zinc-blende SiGe in F-43m, Ge vacancy, an ordered alloy by HSE (remark: v_Ge(-3) can rearrange into a lower defect; shallow levels aren't counted) -> lowest stable charge -3 e
CdZn₇Se₈(100) in F4̄3m, terminated by a half layer of Zn over 4 Se, from the bulk band edges by r²SCAN -> ionization potential 5.61 eV
EuSn in Cmcm by r²SCAN -> magnetic moment 3.58 μB/atom
Cd₃BeS₄ in P4̄3m, Sᵢ center, in the growth that favours it most by r2SCAN with HSE06 band edges -> formation energy with Fermi level at valence band top (charge +2) 0.44 eV, formation energy with Fermi level at valence band top (charge +1) 0.75 eV, formation energy with Fermi level at valence band top (charge 0) 1.44 eV, formation energy with Fermi level at valence band top (charge -2) 5.59 eV